Simulation summary

- Si_Al point defect close to the interface of amorphous Al₂O₃ on amorphous SiO₂, 4.9 Å deep in the a-Al₂O₃ layer measured from interface 2, bonded to 5 O: HISS (remark: one site in one model; the glass itself may hold the carrier; includes a wider rearrangement of the stack; not converged with the cell's size; the same calculation in HSE06 missed its lab check) E_t − E_v (+1/-1), a-Al₂O₃ 5.58 eV